We ran hybrid DFT (HSE06) on the (Ge(Ga) + Ge(Ga)) complex in beta-Ga2O3 (remark: shallow levels aren't counted) and found that its only stable charge state is 2 e.

We ran r²SCAN with HSE06 band edges on N on O's site in Ag2InAlO4 in P-3m1 (site 2d at 1/3 2/3 0.09) (remark: further charges may be stable) and found that its number of unpaired electrons (q = 0) is 1 and its number of unpaired electrons (q = -1) is 0.00.